DFT results

Task: estimate the rev-vdW-DF2 result for Mo(CH3NCH2) adsorbed on Mo(110).
Answer: longest C-N bond length within the adsorbate 1.47 Å